Simulation summary

formula & system & method & ∠(new ligand–central atom–leaving group) [deg] \\
\hline
the first intermediate in the aqueous cleavage of the Hf-O bond of Hf(OH)3-OZr(OH)3 (a cluster model of doped or mixed HfO2) by HF2⁻ & 3 further explicit waters, etchant at 1 mol/L, a path on which the metal first binds the new group; at this point: with the bond whole and a new group other than water on the metal & B3LYP-D4/C-PCM & 85 \\